Computed values

Within HSE, a Sr substitutional on Hf in monoclinic hafnia (P21/c, #14) (net spin 1 μB at charge -1 and 0 μB at charge -2) (remark: one charge is never the lowest (negative U); the host also self-traps holes; such energies were too low in their lab check) is found to have a vertical optical ionization energy, hole to the valence band, initial charge state -1 of 2.76 eV.